Calculated properties

[r2SCAN+rVV10] a single Ag adatom on Ir(110) (remark: this method missed its lab check on barriers; the program warned about an electronic state; the slab's magnetism may be an artefact): hopping diffusion barrier in the easiest direction = 0.463 eV, hopping diffusion barrier in the second easiest direction = 0.971 eV, barrier for exchange with a surface atom = 1.347 eV
[HSE06//r2SCAN+rVV10] one Pt adatom on a diamond(111) surface whose top C atoms each carry one H (remark: the same calculation in r2SCAN+rVV10 missed its lab check on barriers; it has partly or wholly broken a bond of the surface): hopping diffusion barrier in the easiest direction = 1.425 eV